DFT results

crystal, case, method, remark, d(O–Si) [Å], substrate–adsorbate bond distance d(O–Al) [Å]
non-crystalline SiO2 carrying 4.1 OH per nm² of surface, "surface O atom (bonded to Si, and to Al of the adsorbate; 0.5 Å below the adsorbate-free surface's top heavy atom; one of 2 alike) beside the adsorbed product of the step O-H* + O-AlMe(OiPr)* → (O)2Al(OiPr)* + CH4 (earlier: AlMe2(OiPr) monomer binds at O-H and loses Me as CH4), adsorption density 0.69 nm⁻²", r2SCAN+rVV10, "one small patch, and a learned potential made the glass; the surface is metastable, as it has a lower form; the product may have lower forms", 1.59, 1.75